First-principles data

transition state of the gas-phase protolysis MoH2Cp2 + CH3CH(CH3)OH → MoH(CH3CH(CH3)O)Cp2 + H2, singlet reaction channel
functional: ωB97X-D3(BJ)
d(H–H) of the forming bond: 0.95 Å
Mayer bond order of the forming H-H bond: 0.59

molybdenum silicide (MoSi2) in I4/mmm, no. 139, Nb diffusion via vacancies, replacing molybdenum, with a molybdenum-site vacancy as its partner
functional: PBEsol on r²SCAN geometries
remark: not checked against measurements; a structure wasn't relaxed in its final electronic state; an upper bound; activation energies built on it missed their lab check
barrier to migration parallel to the (001) plane: 6.24 eV
Em (3D), upper bound: 9.30 eV
E_saddle,max (solute hops) − E_min (solute–vacancy pair): 5.50 eV

clean NiAl(110) surface, ordered monolayer of the thiol C6HF5S (R-SH → RS* + ½ H2, R = pentafluorophenyl), 3.46 molecules/nm², 2 per cell
functional: BEEF-vdW on rev-vdW-DF2 geometries
remark: not checked against measurements
reaction energy per molecule relative to the uncoated surface and gas-phase molecules (negative = favorable): -1.04 eV
bare-substrate work function: 4.91 eV

lattice diffusion of Nb in fcc Ir
functional: DFT-PBEsol
remark: the same calculation in r2SCAN missed its lab check
Qd, including any defect formation: 4.72 eV

MgZn3Se4 in P-43m, Ge on Se's site, an ordered alloy
functional: DFT-HSE06
remark: the host's gap may be too narrow
charge-state transition level (1+/0) referenced to the VBM: 0.87 eV
charge-state transition level (1+/0) under the CBM: 1.77 eV
charge-state transition level (0/1-) referenced to the VBM: 1.54 eV
charge-state transition level (0/1-) under the CBM: 1.09 eV

w-AlN, complex of substitutional Zr on the Al site and substitutional Hf on the Al site, minimum-energy configuration at every charge state
functional: DFT-HSE06
remark: not checked against measurements
minimum principal component of the elastic dipole tensor for q = 0 (positive = expansive): 11.9 eV
intermediate eigenvalue of the elastic dipole tensor in charge state 0 (positive for lattice expansion): 29.6 eV
highest principal component of the elastic dipole tensor, P_max (charge state 0, positive for expansion of the host): 30.4 eV

alpha-quartz SiO2, complex of the H interstitial and substitutional Al on the Si site, net spin moment: 0 μB for charge 0, 1 μB for charge -1
functional: DD-r²SCAN + one-dimensional multiphonon theory with HSE06 coupling
remark: one charge is never the lowest (negative U); one vibration describes it poorly; the carrier changes its orbital on the way; from an extrapolated curve; such values missed their lab check badly, and real capture can be far faster
direct multiphonon-emission cross section for conduction-band electron capture at 300 K, q = 0: 1.6e-22 cm²

ordered Hf0.5Zr0.5O2 in Pc, no. 7, complex of substitutional Sc on the Hf site and substitutional F on the O site, alloy with ordered site occupancies, energetically preferred defect structure taken separately for each charge
functional: DFT-HSE06
remark: the supercell may bias an open shell's anisotropy; a charge isn't stable at this strain; not checked against measurements
thermodynamic transition level ε(0/-1) relative to the valence band maximum under -2% biaxial strain in the (001) plane: 5.550 eV

Al-Sc compound Al3Sc in Pm-3m, no. 221, substitutional Ca on the Sc site
functional: DFT-r2SCAN
Ca Bader charge: 1.07 e
local magnetic moment on Ca: 0 μB
defect relaxation volume: 8.6 Å3
closest Ca-Al contact: 2.93 Å

OH-terminated m-ZrO2(-111) (4.5 bridging OH nm⁻²), N atom (in C12H29N3Ta; bonded to C and Ta, and to Zr of the surface) of the adsorbed product of the step O-H* + Ta(NtBu)(NEt2)3 → O-Ta(NtBu)(NEt2)2* + HNEt2, areal coverage of 0.75 per square nanometer
functional: r²SCAN on r²SCAN+rVV10 geometries
remark: the product may have lower forms
net Bader charge of the nitrogen atom in the ground state: -1.38 e
final-state Bader charge of N, including the core-hole charge: -1.23 e
increase in the adsorbate's Bader electron population with the core hole (an overestimate of the charge transfer): 0.31

amorphous In-Ga-Zn oxide (In:Ga:Zn = 5:1:3), O atom (neighbours In at 2.09 Å (which has 5 O), In at 2.09 Å (4 O), In at 2.20 Å (6 O), Zn at 2.21 Å (5 O); 2.74 Å from the defect) at an O vacancy with one H 2.3 Å away (charge 0; as H on metal; the missing O was bonded to 3 In and 1 Zn; the metals nearest to the vacant site are In at 1.9 Å, In at 2.0 Å, In at 2.7 Å, Zn at 2.7 Å and In at 3.4 Å)
functional: HSE06 on r²SCAN geometries
remark: not checked against measurements; a learned potential made the glass; the structure isn't a minimum in HSE06; this form is never the stable one in HSE06
isotropic component of the ¹⁷O hyperfine tensor: -36.6 MHz
oxygen-17 principal hyperfine parameter A of smallest magnitude: -27.0 MHz
intermediate-magnitude principal value of the ¹⁷O hyperfine tensor: -27.1 MHz
principal value of A(¹⁷O) with the largest magnitude: -55.7 MHz

SiH4 adsorbed on Si-terminated NbSi2(10-12) precovered with 3.9 N(CH3)2 per nm², 1.53 nm² cell
functional: RPBE//rev-vdW-DF2
remark: the same calculation in rev-vdW-DF2 missed its lab check on clean surfaces; the layer rearranges into a higher form than its reference, and a lower one may exist; it may split as it lands; an adsorbed state may be short-lived
adsorption energy relative to that on the clean surface (positive = destabilized): 0.84 eV

HfO2:Ce (Pca2₁, Ce on 6.25% of cation sites), (001) film, +1% biaxial strain, Hf30Ce2O64 SQS cell, homogeneous polarization switching via Pbcm with O crossing the cation planes
functional: r²SCAN+rVV10
V/N_cation at the transition state: 33.06 Å3
theoretical band gap (at the transition state): 2.2 eV

a-Ga-Zn-O (cation ratio Ga:Zn = 1:5), Zn atom (neighbours O at 1.93, 1.99, 2.03 and 2.05 Å; nearest metal Zn at 2.79 Å; 2.67 Å from the defect) at an O vacancy holding one H (charge 0; as H on metal; the missing O was bonded to 1 Ga and 2 Zn; nearest metals Zn at 1.8 Å, Zn at 2.1 Å, Zn at 2.7 Å, Ga at 2.7 Å and Zn at 2.8 Å)
functional: HSE06 on r²SCAN geometries
remark: not checked against measurements; a learned potential made the glass; the isotropic part lacks core polarization; this form is never the stable one in HSE06
isotropic ⁶⁷Zn hyperfine coupling constant: 14.5 MHz
⁶⁷Zn hyperfine principal value (smallest in magnitude): 13.5 MHz
principal ⁶⁷Zn HFCC (middle in magnitude): 14.4 MHz
⁶⁷Zn hyperfine tensor eigenvalue of greatest magnitude: 15.5 MHz

sinoite (Si2N2O), complex of N on the O site and substitutional Al on the Si site, minimum-energy configuration at every charge state
functional: DFT-HSE06
remark: the pair may not be bound; not checked against measurements
relaxation volume for q = -2, EF at the VBM: 11.4 Å3
charge-state -2 relaxation volume, Fermi level pinned to the conduction band edge: -7.2 Å3
slope of defect formation energy vs. (001) biaxial tensile strain, charge state -2, Fermi level at VBM: -209 meV/%
rate of change of formation energy with axial tensile strain, stress applied along [100] only, charge -2, electron chemical potential at the valence band maximum: -146 meV/%

bare Si(100) in the p(2×2) buckled-dimer reconstruction, C atom (in C2H6N; bonded to 3 H and N; one of 2 alike) of the adsorbed product of the step Ti(NMe2)4 → Ti(NMe2)3* + NMe2*, areal coverage of 0.85 per square nanometer
functional: HSE06 ΔSCF on r²SCAN+rVV10 geometries
remark: its lab check passed, but had no case like this; the product may have lower forms
C 1s BE (vs. E_vac of the adsorbate-free surface, one-point calibration to experiment): 290.52 eV